| formula | symmetry | case | method | remark | Sb–P distance to the 4 nearest P neighbors [Å] |
|---|---|---|---|---|---|
| zincblende InP | No. 216 | Sb-on-In substitution (Sb_In), neutral | PBEsol | from a small supercell, whose images affect the defect strongly | 2.67 |